First-principles data

Q: What does r2SCAN+rVV10 give for kesterite AgCuZnSnS4?
A: The V/N is 21.0 Å³/atom.

Task: estimate the r2SCAN result for a neutral O vacancy (V_O) in pyrochlore erbium dititanate (remark: 4f moments left out).
Answer: ΔM_tot per vacancy 0.00 Bohr magnetons

Q: What does r2SCAN give for the (110) surface of tetragonal Nb3B2 (space group P4/mbm, tetragonal)?
A: The work function Φ is 3.63 eV.
In the lab, Nb3B2 (P4/mbm) shows a work function of 3.35 eV (extrapolated to 0 K from linear high-temperature dependence).

Task: estimate the HSE06 result for Fe8AuSe15 (space group P1).
Answer: theoretical bandgap energy 0.35 eV

Task: estimate the RPA on RPBE's orbitals, for r2SCAN's lowest face result for δ-Pd2Al3.
Answer: surface energy in the random phase approximation 1.52 J m⁻²

Q: What does r2SCAN give for cubic Dy3In5O12 (space group Ia-3d, cubic)?
A: The ε_STH − ε_VBM is 1.45 eV and the self-trapping energy of the hole polaron is 0.441 eV.

Q: What does r2SCAN give for orthorhombic ZrMnGe (space group Pnma, orthorhombic)?
A: The minimum anti-site pair energy is 2.58 eV.

Q: What does r2SCAN+rVV10 give for CuBS2 (space group I-42d)?
A: The V/N is 13.9 Å³/atom.

Task: estimate the r2SCAN result for tetragonal Ta5As4 (space group I4/m, tetragonal).
Answer: calculated density 12.00 g cm⁻³, cohesive energy 6.29 eV atom⁻¹ and total density of states (TDOS) at E_F 0.293 per eV per atom

Task: estimate the the study of a defect (r2SCAN, along one configuration coordinate) result for a P-for-S substitution (P_S) in zinc blende magnesium monosulfide.
Answer: full width at half-maximum (FWHM) of the defect-related PL band at 300 K 0.47 eV and defect electron-phonon coupling strength (Huang-Rhys S) 16.7

Q: What does r2SCAN give for tetragonal Sc3Rh5B2 (space group P4/mbm, tetragonal)?
A: The surface energy of the most stable facet and termination is 2.15 J m⁻².

Q: What does HSE06 with 15% exact exchange give for monoclinic Gd7BiNb8O32 (space group C2, monoclinic) (share: 15)?
A: The HSE06 gap at a Fock exchange fraction of 15% is 4.18 eV.